Computed values

Sc2Mg2Ag3Zn in P-4m2 by r²SCAN => ⟨V_Bader⟩(Sc) 12.0 Å^3, ⟨V_Bader⟩(Mg) 6.4 Å^3, ⟨V_Bader⟩(Ag) 28.7 Å^3, ⟨V_Bader⟩(Zn) 25.7 Å^3
Zn₂(BO₃)(OH)·H₂O in No. 1 by HSE => calculated lowest direct bandgap 5.55 eV, bandgap calculated with spin–orbit coupling (SOC) 5.19 eV
La3YFe4O12 in Pm by r2SCAN+U => ⟨V_Bader⟩(La) 17.3 Å^3, ⟨V_Bader⟩(Y) 12.6 Å^3, ⟨V_Bader⟩(Fe) 7.3 Å^3, ⟨V_Bader⟩(O) 12.2 Å^3
LiCuPa2S5 in Cmc21 by r²SCAN => occupied S 3p band centre relative to the VBM -3.70 eV
La₆In₂Sb in No. 189 by r²SCAN => In local moment -0.10 Bohr magnetons
Ta₃NbRu in No. 12 by r²SCAN => ⟨V_Bader⟩(Ta) 16.6 Å^3, ⟨V_Bader⟩(Nb) 16.2 Å^3, ⟨V_Bader⟩(Ru) 19.2 Å^3
KAlGe₂O₆ in No. 15 by r²SCAN => hole effective mass mh* at 6° from the (100) normal 4.0 mₑ, hole effective mass at 6° from the c axis 10 mₑ, m*h,b 11 mₑ
Rh₆Al₅Si in No. 71 by r²SCAN => stiffness matrix element C11 347 GPa, stiffness matrix element C12 192 GPa, stiffness matrix element C13 136 GPa, stiffness matrix element C22 245 GPa, stiffness matrix element C23 192 GPa, stiffness matrix element C33 348 GPa
SrCuAsF in No. 129 by HSE => calculated band gap 0.00 eV
KNbMoO₆ in No. 143 by r²SCAN => conduction-band density-of-states effective mass 14 mₑ, effective density of states in the conduction band at 300 K 1.3e+21 cm⁻³, energy separation to the next conduction band 0.11 eV, hole effective mass 9.7 mₑ, density-of-states mass md* for holes 21 mₑ, effective density of states at the valence band edge at 300 K 2.4e+21 cm⁻³
BaSnSiS₄ in No. 11 by r2SCAN+rVV10 => ⟨V_Bader⟩(Ba) 26.9 Å^3, ⟨V_Bader⟩(Sn) 23.6 Å^3, ⟨V_Bader⟩(Si) 5.3 Å^3, ⟨V_Bader⟩(S) 29.8 Å^3
AgCuF₆ in No. 148 by r²SCAN => per-atom electron population of the occupied Ag(4d) states 8.8, occupied Ag 4d band centre relative to the VBM -3.54 eV, per-atom electron population of the occupied Cu(3d) states 8.7, occupied Cu 3d band centre relative to the VBM -3.46 eV, per-atom electron population of the occupied F(2p) states 5.6, occupied F 2p band centre relative to the VBM -2.57 eV
Hf₃SnC₂ in No. 194 by r²SCAN => ⟨V_Bader⟩(Hf) 12.8 Å^3, ⟨V_Bader⟩(Sn) 27.6 Å^3, ⟨V_Bader⟩(C) 14.1 Å^3
MgTaCo₂ in No. 123 by r²SCAN => ωp 3.41 eV, root-mean-square Fermi velocity 3.95 ×10⁵ m/s, ρ·λ 17.8 ×10⁻¹⁶ Ω m², lowest plasma frequency ωp 1.91 eV, largest principal plasma frequency 3.95 eV, product of bulk resistivity and mean free path (ρ0λ) along the optimal axis 13.4 ×10⁻¹⁶ Ω m²
CeEuCo₄Si₄ in No. 123 by r²SCAN => electric field gradient Vzz at Eu -7.95 ×10²¹ V/m², Eu quadrupolar asymmetry parameter ηQ 0.00, abs(CQ) for Eu 174 MHz, highest zero-field quadrupole resonance frequency of the Eu nuclei 52.1 MHz, electric field gradient Vzz at Co -1.98 ×10²¹ V/m², Co quadrupolar asymmetry parameter ηQ 0.22
MnCr₂Se₂S₂ in No. 216 by r²SCAN => stiffness matrix element C11 112 GPa, stiffness matrix element C12 62.5 GPa, stiffness matrix element C44 39.9 GPa
LiTl₃Cl₆ in No. 14 by r2SCAN+rVV10 => CBM effective mass 1.00 mₑ
Ac₃SbS₆ in No. 36 by r2SCAN+rVV10 => volume 29.5 Å³ per atom
Fr2KMo3F12 in R-3m by r2SCAN+U shifted to the HSE06 gap => photon energy hν at the 1 per micron onset of direct absorption 4.47 eV, calculated onset–gap separation (E_onset − E_gap) 1.20 eV, photon energy hν at the 10 per micron onset of direct absorption 7.46 eV, absorption coefficient at 589 nm from direct transitions 0.00 per μm, maximum theoretical PV efficiency for a 0.5-micrometer-thick absorber (direct absorption only) 0.0 %
PbSiTe3 in C2/m by r2SCAN+rVV10 => E above hull 56 meV atom⁻¹, cohesive energy (E_coh) 3.28 eV per atom, crystallographic density Dx 5.99 g/cm3, formation energy with SOC -0.152 eV per atom
CuGeF₆ in No. 14 by r²SCAN => effective density of states at the valence band edge at 300 K 4.6e+20 cm⁻³, valence-band separation Ev1 − Ev2 within the VBM spin channel 0.00 eV, separation of the valence-band edges of the two spin channels 0.83 eV
PdAu6Al in Amm2 by r²SCAN => reflectance at a wavelength of 450 nm 51 %, reflectance at a wavelength of 550 nm 59 %, reflectance at a wavelength of 633 nm 71 %, reflectance at a wavelength of 650 nm 73 %
Sn₂Ge₂O₇ in No. 2 by r²SCAN => conduction-band density-of-states effective mass 1.8 mₑ, effective density of states in the conduction band at 300 K 6.1e+19 cm⁻³, energy separation to the next conduction band 0.25 eV, hole effective mass 12 mₑ, density-of-states mass md* for holes 11 mₑ, effective density of states at the valence band edge at 300 K 9.8e+20 cm⁻³
Ba₂LuInS₅ in No. 36 by r2SCAN+rVV10 => calculated band gap 2.18 eV